DFT (PBEsol) gives rhombohedral Sn$_2$PbSi (space group R3m, rhombohedral) a c$_{33}$ of 76.97 GPa, a c$_{44}$ of 16.29 GPa, an isotropic Poisson ratio (VRH) of 0.316, a longitudinal sound speed in the polycrystalline material of 3.384 km s⁻¹, a S-wave velocity of the polycrystalline material of 1.756 km s⁻¹ and a Debye temperature derived from elastic moduli of 183.9 K.

HSE06 hybrid DFT gives triclinic CuCdHgAs$_2$O$_8$ (space group P1, triclinic) a formation enthalpy of -1.09 eV/atom.